Computed values

Ag2TiS2Te [Cmc21] by MS0 (remark: doubtful: it includes the strain energy of another functional's geometry) => E_form -0.49 eV per atom
SnPTe3 [R-3] by r²SCAN+D3(BJ) (remark: doubtful: it includes the strain energy of another functional's geometry) => E_form 0.09 eV per atom
Zr2TiS6 [P-31m] by rev-vdW-DF2 => E_form -1.61 eV per atom
ZnHg4S5 [P3m1] by PET-OMAD-S (machine-learned potential) => E_form -0.29 eV per atom